Q: What does HSE06-D3(BJ) on r2SCAN+rVV10 geometries give for one Br atom on free-standing monolayer h-BN with a four-atom hole (one B and its three neighbours) (remark: barely checked against measurements)?
A: The E(host) + E(free atom) − E(host + atom) at the lowest-energy site is 1.66 eV, the E<sub>ads</sub>(½ Br<sub>2</sub>) at the deepest site is -0.51 eV and the relative stability vs an adatom on the pristine sheet at the deepest site (negative = more stable) is -1.24 eV.

Q: What does DFT (r2SCAN) give for In<sub>Ni</sub> in trigonal Ni<sub>2</sub>Al<sub>3</sub> (P-3m1) (Δμ<sub>i</sub> ≤ 0 and vacancy E<sub>f</sub> ≥ 0 as the only bounds on the rich limits, no limits from other compounds) (remark: not checked against measurements)?
A: The In impurity formation energy in the Ni-rich limit, referenced to bulk In is 2.86 eV and the In impurity formation energy in the Al-rich limit, referenced to bulk In is 1.26 eV.

Task: estimate the ωB97M-V//ωB97X-D3(BJ) result for the gas-phase dissociation MnEt(CO)4⁻ (rearranged) → MnEt(CO)3⁻ + CO (remark: not checked against measurements; the double hybrid and the other functionals disagree; far from the other functionals).
Answer: ΔE<sub>diss</sub>(0 K) 1.28 eV

Q: What does DFT (r2SCAN) give for the V<sub>Ga</sub>–Si<sub>Ga</sub> pair in gallium(III) phosphide (GaP) (energetically preferred configuration in each charge state) (remark: not checked against measurements)?
A: The min eig(P<sub>ij</sub>), elastic dipole tensor, q = -2, E<sub>F</sub> − E<sub>VBM</sub> = 0 (positive for expansion) is -9.8 eV, the intermediate principal value of the elastic dipole tensor (positive = expansive) for charge state -2, Fermi level at the VBM is -9.2 eV and the maximum principal elastic dipole, charge -2, E<sub>F</sub> − E<sub>VBM</sub> = 0 (positive for expansion) is -8.0 eV.

Task: estimate the PBEsol ΔSCF on r2SCAN geometries result for a Ti atom (bonded to 3 N at 2.01 to 2.10 Å and 2 O at 2.02 to 2.19 Å; 2.0 Å from the defect's centre; in the electrode's outer plane) at an O vacancy (0.9 Å outside the electrode's outer plane) in a stack of m-phase HfO<sub>2</sub>(001) film between TiN(111) contacts (remark: atoms' shifts narrowly missed their lab check; one small model of the interface).
Answer: Ti 2p3/2 CEBE (zero at E<sub>F</sub>, scale calibrated to one measured line) 455.13 eV, ΔBE of Ti 2p (reference: mean line inside the electrode, defect absent) -0.51 eV, Ti 2p ΔBE (initial-state part, ref. mean BE inside the electrode without the defect) -0.49 eV and screening contribution to the Ti 2p binding-energy shift, referenced to the average inside the electrode of the defect-free stack -0.02 eV

Q: What does ωB97M-V//ωB97X-D3(BJ) give for the gas-phase dissociation HfBr(NMe2)3⁺ → HfBr(NMe2)2 + NMe2⁺ (rearranged) (remark: not checked against measurements)?
A: The ΔE<sub>diss</sub>(0 K) is 2.51 eV.

Task: estimate the r2SCAN ΔSCF result for an O atom (neighbours Ga at 1.80 Å (which has 4 O), Ga at 1.85 Å (3 O), Zn at 1.92 Å (4 O); 2.8 Å from the defect) at an O vacancy holding one H (charge -1; as H on metal; the missing O was bonded to 3 Ga; nearest metals Ga at 1.6 Å, Ga at 1.7 Å, Ga at 2.2 Å, Zn at 3.3 Å and Ga at 3.5 Å) in gallium zinc oxide (amorphous, 2 Ga per 1 Zn) (remark: not checked against measurements; a learned potential made the glass; metals trap two of the electrons; without the cell's charged background, about 0.2 eV higher per unit of positive charge).
Answer: O 1s core-level binding energy shift relative to the O average in the defect-free film -0.49 eV

Q: What does LC-ωPBE-D3(BJ)/SMD//B3LYP-D4 give for the attack of OH⁻, accompanied by N(CH<sub>3</sub>)<sub>4</sub>⁺, that cleaves the Si–Ge bond of SiH<sub>3</sub>-GeH<sub>3</sub> (a molecular model of SiGe) in water (extra explicit H2O: 3, etchant: 1 mol/L, preassociated, mechanism: associative) (remark: this method missed its lab check; the change with temperature is unreliable; ωB97M-V's barriers for Ge and SiGe are far above those from measured etch rates)?
A: The log10 of the Eyring rate constant per bond (s⁻¹) at 80 °C and 1 M preassociated etchant is 4.0.

Task: estimate the hybrid DFT (HSE06) result for N on O's site next to Zr on La's site in hexagonal La2O3 (P-3m1) (charge +3, spin 1/2, on the O site with 4 La at a mean 2.39 Å, about C1 symmetry, nucleus: La with 7 O at 2.32 to 2.75 Å and 1 N at 3.26 Å, 3.26 Å from the atom with the most spin) (remark: the isotropic part lacks core polarization).
Answer: ¹³⁹La Fermi contact hyperfine coupling 12.8 MHz and ¹³⁹La dipolar hyperfine term A<sub>dip</sub> (A∥ = A<sub>iso</sub> + 2A_dip) 5.42 MHz

Task: estimate the LAK on r2SCAN geometries result for a Ga atom (bonded to 4 O; 3.77 Å from the defect) at an O vacancy (charge +2; the missing O was bonded to 2 Ga and 2 Zn; nearest metals Ga at 1.8 Å, Ga at 2.0 Å, Zn at 2.1 Å, Zn at 2.6 Å and Zn at 3.4 Å) in gallium zinc oxide (amorphous, 1 Ga per 1 Zn) (remark: such values missed their lab check; a learned potential made the glass).
Answer: C_Q (e²qQ/h) of ⁷¹Ga 15.0 MHz

Q: What does ωB97M-V/SMD//B3LYP-D4 with 12 explicit outer waters and a learned potential's vibrations give for the aqueous conversion of [Mn(C6H5O7)(H2O)3] (octahedral, quintet, ligand bound by 1 alcohol O and 2 carboxyl O, protonated at carboxyl O) to [Mn(C6H6O7)(OH)(H2O)2] (octahedral, quintet, ligand bound by 1 alcohol OH and 2 carboxyl O, protonated at carboxyl O and coordinated alcohol O) (balanced by liquid water; ligand, in any protonation state: citrate) (remark: not checked against measurements; unsure by about 10 kJ/mol)?
A: The standard free energy change ΔG° at 25 °C is 13.0 kJ/mol.

Q: What does HSE06-D3(BJ)//r2SCAN+rVV10 with a CCSD(T) cluster correction give for the reaction Cl* + H* → HCl(g) (recombinative desorption) at the two atoms of the upper terrace's last dimer (Si-Cl and Ge-H) on otherwise hydrogen-terminated Si(001) 2x1 surface with rebonded SB-type steps (4.73 nm² surface cell) (remark: r2SCAN+rVV10 missed its lab check on barriers; no saddle was found)?
A: The activation barrier is 2.58 eV.

Q: What does HSE06 (partly with r2SCAN force constants) + T-matrix and Boltzmann transport give for interstitial Cl in wurtzite GaN (P63mc) (charge +1, no free-carrier scattering, 1e20 defects/cm³, averaged over directions) (remark: the same calculation in r2SCAN missed its lab check on dopants that give free carriers; the defect's scattering is probably a little low; rough, as a distortion around the defect is nearly unstable)?
A: The κ<sub>L</sub> reduction at 300 K is 75 % and the increase in thermal resistivity at 300 K is 12 m K/kW.

Q: What does ωB97M-V//ωB97X-D3(BJ) give for the addition channel of the gas-phase MoO<sub>2</sub>Br<sub>2</sub> + HCOOH reaction leading to MoO(HCOO)(OH)Br<sub>2</sub> (remark: not checked against measurements)?
A: The enthalpy of reaction at 298 K is 2.2 kJ/mol, the ΔG<sub>r</sub> at 1 bar and 100 °C is 67.7 kJ/mol, the ΔG<sub>r</sub> at 1 bar and 200 °C is 85.0 kJ/mol, the ΔG<sub>r</sub> at 1 bar and 300 °C is 102.1 kJ/mol and the ΔG<sub>r</sub> at 1 bar and 400 °C is 118.8 kJ/mol.

Q: What does CCSD(T)//ωB97X-D3(BJ) give for the gas-phase ion-pair formation e⁻ + RhH(chd) → Rh(chd)⁺ + H⁻ + e⁻ (chd: 1,3-cyclohexadiene) (remark: not checked against measurements; some of this molecule's thresholds have a large triples correction)?
A: The thermodynamic energy threshold E<sub>thr</sub> at 0 K is 8.10 eV.

Task: estimate the transition-state theory with Eckart tunneling on ωB97M-V//ωB97X-D3(BJ) result for the gas-phase abstraction Ni(tmeda)Cl2 + F → Ni(CH3N(CH2)CH2CH2N(CH3)CH3)Cl2 + HF (tmeda: tetramethylethylenediamine) (remark: not checked against measurements; in ωB97M-V at 300 °C it's limited by collisions, so only an upper bound; spin-contaminated; part of the path wasn't followed, so the barrier may be higher; overstated, as the saddle lies below the reactants).
Answer: log₁₀ of the second-order rate constant (cm³ molecule⁻¹ s⁻¹) in the infinite-pressure limit at 100 °C -9.3, log₁₀ of the second-order rate constant (cm³ molecule⁻¹ s⁻¹) in the infinite-pressure limit at 200 °C -9.2, log₁₀ of the second-order rate constant (cm³ molecule⁻¹ s⁻¹) in the infinite-pressure limit at 300 °C -9.3 and log₁₀ of the second-order rate constant (cm³ molecule⁻¹ s⁻¹) in the infinite-pressure limit at 400 °C -9.6

Q: What does rev-vdW-DF2 give for AbC BaC-stacked PtSSe on ZrS<sub>2</sub>, with PtSSe ordered S-Pt-Se from the bottom (stacking listed bottom to top, anions in uppercase, layers strained to a common in-plane lattice constant) (remark: not checked against measurements)?
A: The valence-band maximum (VBM) vs. vacuum above the slab is -5.598 eV and the CBM energy referenced to the top-surface vacuum level is -5.006 eV.

Task: estimate the r2SCAN+rVV10 on rescaled rev-vdW-DF2 geometries result for inward diffusion of H at the Mo(111) surface (the most weakly bound atom of an adsorbed layer of 9.7 H atoms/nm² (5 per cell), with the others left on the surface, from its most stable site on the surface to that up to 2.15 Å deep) (remark: not checked against measurements).
Answer: E<sub>a</sub> (overall, without ZPE) 1.24 eV

Task: estimate the hybrid DFT (HSE06) result for V_O with added S near the a-Al<sub>2</sub>O<sub>3</sub>/a-InGa<sub>3</sub>Zn<sub>2</sub>O<sub>8</sub> interface (0.7 Å deep in a-Al<sub>2</sub>O<sub>3</sub>, measured from interface 1) (remark: one site in one model; its depth differs with its charge).
Answer: IAO charge on the sulfur atom (q = +4) 0.80 e

Q: What does DFT (r2SCAN) give for a single interstitial Ge atom in a-ZrO<sub>2</sub> (charge state q = +4, arithmetic mean over cells) (remark: not checked against measurements; a learned potential made the glass; a lower path may be missing; a saddle is unconfirmed)?
A: The energy barrier to migrate 10 Å from the most stable site is 4.11 eV.

Q: What does DFT (r2SCAN) give for Co replacing Al at the Σ = 11 (113)[1-10] symmetrical tilt grain boundary in Cu3Au-type Al<sub>3</sub>Sc (solute coverage 0.9 atoms/nm²) (remark: not checked against measurements; the solute's site lies off the boundary plane)?
A: The minimum E<sub>seg</sub> with respect to an equivalent bulk Al<sub>3</sub>Sc site (negative if bound) is 0.12 eV.

Q: What does DFT (r2SCAN) give for an O atom (bonded to 1 In, 1 Ga and 2 Zn; 3.42 Å from the defect) at an O vacancy holding one H (charge +1; as H on metal; the missing O was bonded to 4 Zn; nearest metals Zn at 1.9 Å, Zn at 1.9 Å, Zn at 1.9 Å, Zn at 2.2 Å and Ga at 3.4 Å) in a-InGaZnO (In:Ga:Zn = 5:1:6) (remark: not checked against measurements; a learned potential made the glass; without the cell's charged background, about 0.2 eV higher per unit of positive charge; with the core hole its sign may differ)?
A: The O 1s binding energy shift in the initial-state approximation, relative to the O mean in the pristine film is -0.17 eV and the initial-state chemical shift of the O 1s XPS binding energy from the same atom's defect-free value is -0.03 eV.

Task: estimate the hybrid DFT (HSE06) result for the Ga<sub>Si</sub>–B<sub>Si</sub> pair in 4H-carborundum (4H polytype, charge -1, spin 1/2, on the hexagonal site of Si and the hexagonal site of Si, about C1 symmetry, nucleus: Ga with 4 C at 1.98 to 2.15 Å, part of the defect, 2.15 Å from the atom with the most spin).
Answer: ⁶⁹Ga quadrupole coupling constant 48.5 MHz, EFG asymmetry parameter η 0.12, net spin within the atom's Voronoi cell 0.066 electrons, PAW-sphere s spin population of the atom -0.005 electrons, p-projected spin magnetization within the atom's PAW sphere 0.059 electrons and integrated d spin density inside the atomic PAW sphere 0.015 electrons

Task: estimate the HISS result for H_i near the SiO<sub>2</sub>/4H-SiC(0001) and (000-1) interfaces (structure model 3) (1.4 Å into the amorphous SiO2 from interface 1, the Si face, (0001), of 4H-SiC against SiO2, bonded to 1 C at charge +1, bonded to 1 C at charge -1, Fermi level at the VBM of 4H-SiC, against H2 molecules) (remark: one site in one model; its rebonding leaves an atom further out short of a bond; not checked against measurements).
Answer: formation energy of the defect with charge q = +1 -2.43 eV and formation energy of the defect with charge q = 0 -0.40 eV